We ran r²SCAN on r²SCAN+rVV10 geometries on a surface Rh atom (bonded to 9 Rh, and to C of the adsorbate; 0.1 Å above the adsorbate-free surface's top heavy atom) beside intact adsorbed acetone on adsorbate-free Rh(111) (adsorption density 1.01 nm⁻²) and found that its Bader atomic charge q(Rh) in the electronic ground state is 0.05 e and its final-state partial charge on Rh from Bader analysis, including the charge of the core hole is -0.08 e.